## Sr4Cu4ScAl3N4 (I4mm)
r²SCAN+D3(BJ)-ATM+SOC results
density of electronic states g(E) within roughly 0.4 eV on either side of the Fermi level: 0.255 states/eV per atom

## Hf2Co3Si4 (P21/c), (001) surface, d_slab = 9.6 Å
r²SCAN-L results
electron work function: 4.4 eV

## Sc2AlN3 (Pmmn)
HISS results
calculated largest spacing between adjacent energy levels near the Fermi level: 2.031 eV
calculated E_gap (HOMO-LUMO): 2.031 eV

## B2 PdAl (Pm-3m), Ni-for-Pd substitution, site fraction 1/16
MS0 results
density of electronic states g(E) within roughly 0.4 eV on either side of the Fermi level: 0.333 states/eV per atom

## beta-zinc diphosphide, Bi-for-Zn substitution (site 1 of 2), site fraction 1/16
SevenNet-0 (machine-learned potential) results
substitution energy: 1.7 eV

## MnAsS4, 2D slab
DFT (LDA) results
density of electronic states g(E) within roughly 0.4 eV on either side of the Fermi level: 0.243 states/eV per atom
spin polarisation of the electronic states near the Fermi level: -16.65 %
largest atomic spin magnetic moment: 2.759 Bohr magnetons

## MgHg2SSe2 (Cmc21), (010) surface, d_slab = 7.3 Å
HLE16 results
calculated E_gap: 2.0 eV

## La2PdSb2 (P63mc), neutral Pd interstitial, 40-atom cell, from the pure elements
DFT-PBEsol results
ΔEf: -0.6 eV